## gas-phase dissociation GaMe3(NHMe2) → GaMe3 + HNMe2
B2GP-PLYP-D3(BJ)//ωB97X-D3(BJ) results
remark: not checked against measurements
bond dissociation energy at 0 K: 0.91 eV

## TaCl$_3$ + F channel of gas-phase TaFCl$_3$ dissociation
PBE0-D3(BJ)//ωB97X-D3(BJ) results
remark: not checked against measurements; a ground state's spin is unsure
bond dissociation energy at 0 K: 5.82 eV

## MoOClI + O channel of gas-phase MoO$_2$ClI dissociation
CCSD(T)//ωB97X-D3(BJ) results
remark: not checked against measurements; some of this molecule's thresholds have a large triples correction
bond dissociation energy at 0 K: 6.14 eV

## gas-phase BCl(OH) fragmentation yielding BCl and OH
ωB97M-V//ωB97X-D3(BJ) results
remark: not checked against measurements
bond dissociation energy at 0 K: 4.53 eV

## gas-phase dissociation FeCpH → FeCp + H
ωB97M-V//ωB97X-D3(BJ) results
remark: not checked against measurements; a ground state's spin is unsure
bond dissociation energy at 0 K: 3.28 eV

## LaH$_2$ + H channel of gas-phase LaH$_3$ dissociation
r²SCAN-D4//ωB97X-D3(BJ) results
remark: not checked against measurements
bond dissociation energy at 0 K: 2.80 eV

## gas-phase dissociation Mo(NtBu)2(OH) → Mo(NtBu)2 + OH
B2GP-PLYP-D3(BJ)//ωB97X-D3(BJ) results
remark: not checked against measurements; a ground state's spin is unsure
bond dissociation energy at 0 K: 4.87 eV

## SnCl$_2$ + Br channel of gas-phase SnCl$_2$Br dissociation
ωB97M-V//ωB97X-D3(BJ) results
remark: not checked against measurements
bond dissociation energy at 0 K: 1.27 eV

## the gas-phase dissociation Bi(SH)3 → Bi(SH)2 + SH
CCSD(T)//ωB97X-D3(BJ) results
remark: not checked against measurements
bond dissociation energy at 0 K: 2.27 eV

## SiBr$_3$SiBr$_2$ + Br channel of gas-phase Si$_2$Br$_6$ dissociation, parent molecule: hexabromodisilane
r²SCAN-D4//ωB97X-D3(BJ) results
remark: not checked against measurements
bond dissociation energy at 0 K: 3.69 eV

## the gas-phase dissociation ScHCl2 → ScHCl + Cl
B2GP-PLYP-D3(BJ)//ωB97X-D3(BJ) results
remark: not checked against measurements
bond dissociation energy at 0 K: 5.25 eV

## the gas-phase dissociation SiBr(NMe2) → SiBr + NMe2
ωB97M-V//ωB97X-D3(BJ) results
remark: not checked against measurements
bond dissociation energy at 0 K: 4.03 eV

## AlHCl + Cl channel of gas-phase AlHCl$_2$ dissociation
B2GP-PLYP-D3(BJ)//ωB97X-D3(BJ) results
remark: not checked against measurements
bond dissociation energy at 0 K: 4.99 eV

## gas-phase Pt(OAc)$_2$ fragmentation yielding Pt(OAc) and OAc
ωB97M-V//ωB97X-D3(BJ) results
remark: not checked against measurements
bond dissociation energy at 0 K: 4.76 eV

## gas-phase dissociation NiCp(OH) → NiCp + OH
r²SCAN-D4//ωB97X-D3(BJ) results
remark: not checked against measurements
bond dissociation energy at 0 K: 4.34 eV

## gas-phase dissociation InH2Et → InH2 + C2H5
r²SCAN-D4//ωB97X-D3(BJ) results
remark: not checked against measurements
bond dissociation energy at 0 K: 2.20 eV

## gas-phase dissociation Zr(OMe)2 → Zr(OMe) + OCH3
ωB97M-V//ωB97X-D3(BJ) results
remark: not checked against measurements; a ground state's spin is unsure; spin-contaminated
bond dissociation energy at 0 K: 4.85 eV

## the gas-phase dissociation MnBr(CO)5 → MnBr(CO)4 + CO
B2GP-PLYP-D3(BJ)//ωB97X-D3(BJ) results
remark: not checked against measurements
bond dissociation energy at 0 K: 1.40 eV

## gas-phase dissociation Rh(allyl)(CO) → Rh(allyl) + CO
CCSD(T)//ωB97X-D3(BJ) results
remark: not checked against measurements
bond dissociation energy at 0 K: 1.93 eV

## the gas-phase dissociation RuOF2 → RuOF + F
ωB97M-V//ωB97X-D3(BJ) results
remark: not checked against measurements; a ground state's spin is unsure
bond dissociation energy at 0 K: 4.13 eV

## dissociation of gaseous LuCl into Lu and Cl atoms
r²SCAN-D4//ωB97X-D3(BJ) results
remark: not checked against measurements; includes a large, rough spin-orbit shift; an atom's spin-orbit lowering may be too small
bond dissociation energy at 0 K: 5.49 eV

## gas-phase Ni(OAc)$_2$ fragmentation yielding Ni(OAc) and OAc
ωB97M-V//ωB97X-D3(BJ) results
remark: not checked against measurements; a ground state's spin is unsure
bond dissociation energy at 0 K: 4.21 eV

## Ru(CO)$_4$ + I channel of gas-phase RuI(CO)$_4$ dissociation
B2GP-PLYP-D3(BJ)//ωB97X-D3(BJ) results
remark: not checked against measurements
bond dissociation energy at 0 K: 1.83 eV

## HfCl$_2$ + I channel of gas-phase HfCl$_2$I dissociation
ωB97M-V//ωB97X-D3(BJ) results
remark: not checked against measurements; includes a large, rough spin-orbit shift
bond dissociation energy at 0 K: 3.42 eV

## separation of gas-phase B(NH$_3$) into neutral B and NH$_3$ fragments
CCSD(T)//ωB97X-D3(BJ) results
remark: not checked against measurements; the neutral has a lower form
bond dissociation energy at 0 K: 0.48 eV

## the gas-phase dissociation InMe3(NHMe2) → InMe2(NHMe2) + CH3
ωB97M-V//ωB97X-D3(BJ) results
remark: not checked against measurements
bond dissociation energy at 0 K: 2.88 eV

## gas-phase dissociation Ta(tBu)F4 → Ta(tBu)F3 + F
PBE0-D3(BJ)//ωB97X-D3(BJ) results
remark: not checked against measurements
bond dissociation energy at 0 K: 5.95 eV

## gas-phase Rh(O$_2$CH)$_2$ fragmentation yielding Rh(O$_2$CH) and O$_2$CH
CCSD(T)//ωB97X-D3(BJ) results
remark: not checked against measurements
bond dissociation energy at 0 K: 4.23 eV

## gas-phase dissociation Mg(SMe)2 → Mg(SMe) + SMe
B2GP-PLYP-D3(BJ)//ωB97X-D3(BJ) results
remark: not checked against measurements
bond dissociation energy at 0 K: 3.13 eV

## YF + O channel of gas-phase YOF dissociation
CCSD(T)//ωB97X-D3(BJ) results
remark: not checked against measurements
bond dissociation energy at 0 K: 6.03 eV

## the gas-phase dissociation YCl3(SMe2) → YCl2(SMe2) + Cl
B2GP-PLYP-D3(BJ)//ωB97X-D3(BJ) results
remark: not checked against measurements
bond dissociation energy at 0 K: 5.76 eV

## gas-phase dissociation Rh(acac)2 → Rh(acac) + acac, acac: acetylacetonato
r²SCAN-D4//ωB97X-D3(BJ) results
remark: not checked against measurements; a ground state's spin is unsure
bond dissociation energy at 0 K: 4.24 eV